Compound  Space group  System  Theory  Length of the most stretched W–S bond at 0% shear strain [angstrom]  Length of the most stretched W–S bond at 1.4% shear strain [angstrom]  Length of the most stretched W–S bond at 2.4% shear strain [angstrom]  Length of the most stretched W–S bond at 3% shear strain [angstrom]  Length of the most stretched W–S bond at 3.5% shear strain [angstrom]  Length of the most stretched W–S bond at 4.4% shear strain [angstrom]
WS2  P6_3/mmc  polytype 2H, shear plane (0001), shear direction [1-100], other σ_ij = 0  r2SCAN+rVV10  2.406  2.407  2.407  2.407  2.408  2.408